DFT results

* Ag2CdSiS4 (I-42m), (100) surface, 5.5 Å film: LDA ionization potential 5.98 eV